First-principles data

formula, space group, case, method, remark, result
VZrHfS₆, "R3, No. 146", "two-dimensional crystal, number of layers: 1", DFT-LDA, doubtful: it includes the strain energy of another functional's geometry, formation energy -1.3 eV/atom
La3Al2Ge4, C2/m, -, GGA-PBEsol, -, calculated band gap 0.0 eV
Fe2CoPtB2, Fmm2, "(110) surface, 7.4 Å film", GGA-PBEsol, -, work function 4.8 eV
Fe₁₃Si₃, "Pm-3m, No. 221", -, PBEsol+DMFT, -, largest lasting moment of a d shell in the paramagnet 2.203 μB; largest instantaneous moment of a d shell 2.522 μB
Pd2SeS3, Pc, "sheet, 3 layers", r2SCAN meta-GGA, -, ionization energy 5.0 eV
PbCoRuO₆, "P312, No. 149", "Heᵢ⁰ center, 27-atom supercell, referenced to the pure elements", HSE06 hybrid DFT, doubtful: it includes the strain energy of another functional's geometry, formation energy 1.0 eV
Sc₆P₃As₂Sb, "P-1, No. 2", -, GGA-PBEsol, -, density of states within about 0.4 eV of the Fermi level 0.189 states/eV per atom
Pd₂Pt₉Sb, "P4/mmm, No. 123", "Pd_Pt⁰ center (site 4 of 4), 24-atom supercell, referenced to the pure elements", BEEF-vdW, doubtful: it includes the strain energy of another functional's geometry, formation energy -0.2 eV
AlB₂, "P-3m1, No. 164", "Re_Al center, 1 out of 18", r2SCAN meta-GGA, -, substitution energy 0.1 eV
α-Co₂Si, -, "Ni_Si center, 1 out of 8", mBEEF, -, density of states within about 0.4 eV of the Fermi level 0.643 states/eV per atom; spin polarisation near the Fermi level -31.54 %; net spin moment of the cell 15.69 μB; largest spin moment on one atom 1.443 μB
ordered Hf₀.₂Zr₀.₈C, "C2/m, No. 12", "Oᵢ⁰ center, supercell size: 30 atoms", GGA-PBEsol, -, density of states within about 0.4 eV of the Fermi level 0.177 states/eV per atom
PdMg₂O₄, "Cmmm, No. 65", -, MACE-MPA-0 (machine-learned potential), -, formation energy -1.9 eV/atom
ZnCo₂Sc₂, -, "slab model of the (100) surface, thickness t ≈ 10 Å (ordered-cell indices)", r2SCAN meta-GGA, -, calculated band gap 0.0 eV
L10 CuAu, -, "W_Cu center, 1 out of 16", HISS, -, density of states within about 0.4 eV of the Fermi level 0.272 states/eV per atom
La₄H₁₁F, "Cm, No. 8", -, r2SCAN meta-GGA, -, hole mass (harmonic mean over directions) 0.511 m_e; energy of mixing from LaF3 and LaH3 in the P63/mmc structure 7.596 meV/atom
Nb5VCr2, C2, -, HSE06 hybrid DFT, -, calculated band gap 0.0 eV
Cu₅Co₂, "Immm, No. 71", -, GGA-PBEsol, -, volume 11 Å³/atom
delta-Pd2Al3, P-3m1, "Cu substituting for Pd, 1 in 18", GGA-PBEsol, -, density of states within about 0.4 eV of the Fermi level 0.236 states/eV per atom
ordered AlP₀.₄As₀.₄Sb₀.₂, "R3m, No. 160", "Bi_P center (site 1 of 2), 1 out of 8", r2SCANh, -, calculated widest gap near the Fermi level 0.975 eV; calculated gap between filled and empty levels 0.975 eV
ordered Ta₂.₅Nb₁.₅Si₃, "Amm2, No. 38", -, r2SCAN meta-GGA, -, formation energy -0.3 eV/atom
GaRhV₂(100), "I4/mmm, No. 139", 8.2 Å slab, HSEsol, -, calculated band gap 0.0 eV
GeSi3, Pmmn, "(001) surface, 10.9 Å film, hydrogen-capped", HSE06 hybrid DFT, -, calculated band gap 1.8 eV
Ga₂Zn₂Ca₂Ba(11-20), "R-3m, No. 166", 11.4 Å slab, HSE06 hybrid DFT, -, work function 3.2 eV
UCaBa₂O₆(010), "P2₁/c, No. 14", 6.1 Å slab, GGA-PBEsol, -, ionization energy 4.6 eV
W₂N₃, "P6₃/mmc, No. 194", "two-dimensional crystal, number of layers: 1", r2SCAN+D3(BJ), -, density of states within about 0.2 eV of the Fermi level 0.358 states/eV per atom
In₃AsSSe₂, "Pmn2₁, No. 31", -, HSE06 hybrid DFT, -, formation energy -0.6 eV/atom
Cu₄Rh₃(110), "I4/mmm, No. 139", 3.8 Å slab, GGA-PBEsol, -, surface energy 2.3 J/m2
Fe₃TiC, "Pm-3m, No. 221", "Ti_Fe⁰ center, 35-atom supercell, referenced to the pure elements", GGA-PBEsol, -, formation energy 1.0 eV
BiTiSe₂, "P-6m2, No. 187", "Ti_Bi⁰ center, 36-atom supercell, referenced to the pure elements", SevenNet-l3i5 (machine-learned potential), -, formation energy -0.2 eV
FeTlRb₂O₄, "I-4, No. 82", -, HSE06 hybrid DFT, not the ground state, calculated band gap 2.2 eV
In3GaTe4, Pmmm, "neutral Te interstitial, 32-atom cell", GGA-PBEsol, -, density of states within about 0.4 eV of the Fermi level 0.408 states/eV per atom
ordered In₀.₅Al₀.₅N, "Pna2₁, No. 33", -, HSE06 hybrid DFT, -, lattice constant a 5.708 Å; lattice constant b 6.632 Å; lattice constant c 5.347 Å; density 5.572 g/cm³; mean distance to the nearest neighbour 1.951 Å; shortest distance between two atoms 1.881 Å